{"formula": "orthorhombic Cu₃Ge", "case": "interstitial copper (Cuᵢ) diffusion, path: the easiest that leads in all three directions", "xc": "r2SCAN on a learned potential's paths", "migration barrier in all three directions [eV]": 0.21}
{"formula": "Hf7ZrO16", "sg": "I-4m2", "case": "O migration by the vacancy mechanism, charge: -2, path: the easiest that leads in all three directions", "xc": "r2SCAN on a learned potential's paths", "migration barrier in all three directions [eV]": 0.59}
{"formula": "Nb₄O₁₅Sr₅", "sg": "P-3c1", "case": "Vac_{Sr} migration, ion charge: 2, path: the easiest that leads in all three directions", "xc": "r2SCAN on a learned potential's paths", "migration barrier in all three directions [eV]": 4.08}
{"formula": "BBaBiO₄", "sg": "Pnma", "case": "Vac_{Ba} migration, ion charge: 2, path: the easiest that leads in all three directions", "xc": "r2SCAN on a learned potential's paths", "migration barrier in all three directions [eV]": 3.12}
{"formula": "Al6Ge5", "sg": "R-3c", "case": "Al migration by the interstitial mechanism, path: the easiest that leads in all three directions", "xc": "r2SCAN on a learned potential's paths", "remark": "The barrier in all three directions came out 0.08 eV below that of the easiest path, which can't be so. The two calculations differ in their size corrections or in the hops that they took to DFT, and both are that unsure", "migration barrier in all three directions [eV]": 0.25}
{"formula": "Y3SbO7", "sg": "Cmcm", "case": "Y migration by the vacancy mechanism, charge: 3, path: the easiest that leads in all three directions", "xc": "r2SCAN on a learned potential's paths", "migration barrier in all three directions [eV]": 2.98}
{"formula": "β-Ta", "sg": "P4₂/mnm", "case": "Vac_{Ta} migration, path: the easiest that leads in all three directions", "xc": "r2SCAN on a learned potential's paths", "migration barrier in all three directions [eV]": 1.32}
{"formula": "BeCd₃S₄", "sg": "I-42m", "case": "interstitial sulfur (Sᵢ) diffusion, path: the easiest that leads in all three directions", "xc": "r2SCAN on a learned potential's paths", "migration barrier in all three directions [eV]": 0.76}